Calculated properties

Calculations on an Au interstitial defect in beta-Ga2O3 (in the growth that favours it most, with chemical potentials relative to the elements of 0 eV for Au) with r²SCAN with HSE06 band edges (remark: a lower state may be missing; an unsure finite-size correction; not checked against measurements) yield a formation energy with Fermi level at valence band top (charge +3) of -0.30 eV.
With optB88-vdW//rev-vdW-DF2, we obtain for NH2 adlayer on the Ir(211) surface (1.09 nm² cell) (remark: at best metastable in rev-vdW-DF2) a mean formation energy per adsorbate (14.6 per nm², against NH3(g) and H2(g)) of 0.08 eV.
Calculations on the gas-phase reaction Ga(NEtMe)3 → Ga(NEtMe)2 + NEtMe with a collision-limit estimate on ωB97M-V//PBE0-D3(BJ) (remark: not checked against measurements) yield a log10 of an upper bound on the high-pressure rate constant in s⁻¹ (200 °C) of -13.0, a log10 of an upper bound on the high-pressure rate constant in s⁻¹ (300 °C) of -7.2 and a log10 of an upper bound on the high-pressure rate constant in s⁻¹ (400 °C) of -3.1.
With r²SCAN+rVV10, we obtain for a free-standing (001) film of 6 cation layers cut from θ (C2/m) Al2O3 (indexed on a 11.8 × 2.9 × 5.6 Å cell, 2×1 cell, with 2 HCl taken up on each face per 34 Å² cell) (remark: not checked against measurements; sensitive to the arrangement of H; the k-mesh can miss a band edge) an electron affinity (from the bulk band edge, mean of both faces) of 2.71 eV.